With r2SCAN+U, we obtain for Lu2NiMnO6 (P21/c) a volume per atom of 10.5 Å³ per atom. With r2SCAN+rVV10, we obtain for Sn2NbTe6 (P2) (non-spin-polarized) a volume per atom of 30.7 Å³ per atom. Calculations on CrPoI (F-43m) with r2SCAN+rVV10 yield a shear modulus of elasticity of 15 GPa and a Young's modulus of 37 GPa. With r2SCAN, we obtain for HfNbCu2 (P3m1) a volume per atom of 15.6 Å³ per atom.